Calculated properties

formula & space group & case & functional & strain energy E$_s$ [meV/atom] & σ (uniaxial, tension positive) [GPa] \\
\hline
tetragonal Eu$_2$Zn$_7$Al & P-4m2 & -1% [110] uniaxial strain & MACE-MPA-0 (machine-learned potential) & 0.330 & -0.532 \\